First-principles data

Crystal  System  Functional  Remark  Areal density of contacts between aluminum in the film and molybdenum in the electrode [per nm²]  Minimum d(Al–Mo) across the interface (film Al, electrode Mo) [angstrom]  Average length of interfacial contacts between Al atoms of the film and Mo atoms of the electrode [angstrom]  Areal density of contacts between scandium in the film and molybdenum in the electrode [per nm²]  Minimum d(Sc–Mo) across the interface (film Sc, electrode Mo) [angstrom]  Average length of interfacial contacts between Sc atoms of the film and Mo atoms of the electrode [angstrom]
short-circuited Mo(110)/wurtzite Al0.67Sc0.33N(0001)/Mo(110) capacitor  8 cation planes thick, ordered alloy with zigzag chains of the rarer cation, bcc Mo strained to fit the film, abrupt single-domain model, with 2/3 N added for each outermost cation at its top interface, polarized away from the top interface, at the interface that the polarization points toward  r²SCAN+rVV10  not checked against measurements; an electrode reconstructed  19.3  2.75  3.00  15.7  2.79  3.44